Calculated properties

Formula  Space group  Functional  Result
Y5PTe4  No. 139  r2SCAN+rVV10  total DOS at the Fermi energy calculated with SOC 0.41 per eV per atom
Sr2RhIr2  No. 71  r2SCAN  total DOS at the Fermi energy calculated with SOC 0.51 per eV per atom
Mn2Fe2IrPtAl2  No. 115  r2SCAN  total DOS at the Fermi energy calculated with SOC 0.43 per eV per atom; atomisation energy per atom including spin-orbit effects 4.77 eV/atom
BaPdSn  P213  r2SCAN  total DOS at the Fermi energy calculated with SOC 0.22 per eV per atom